- MgCu2Ge2 (I4/mmm, tetragonal): r²SCAN volume 16.1 Å³/atom
- Pb5Hf2Ti3O15 (Pmm2): HSE calculated band gap 3.32 eV
- ZrTiN (101) (Pmmn, orthorhombic): r²SCAN work function 2.89 eV
- La5Pd2Sb (I4/mcm, tetragonal): r²SCAN (remark: the magnetic order is undecided) net moment 0.11 μB/atom